Computed values

Crystal  Symmetry  System  Method  Remark  Static dielectric constant κ  observed
Cu2ScAlO4  #164  -  PBE  -  11.7  -
HfSiC2  #160  -  PBEsol  doubtful  17.0  -
MgZnO2  #115  -  PBE  -  7.7  -
AlYO3  #156  -  LDA  -  14.0  AlYO3 (orthorhombic, Pnma): static permittivity 16 (at 1 MHz)
Mg2Cl3Br  #187  -  r²SCAN  -  7.1  -
B3As2Sb  #156  -2.4% uniaxial strain along [0001]  PBEsol  -  10.8  -
Ga5AlN6  #157  +1.5% biaxial strain in the (0001) plane, other dimensions held  PBE  -  11.0  -
B8 MgTe  -  -  PBEsol  -  18.9  MgTe (β, wurtzite, P63mc): static permittivity 6.1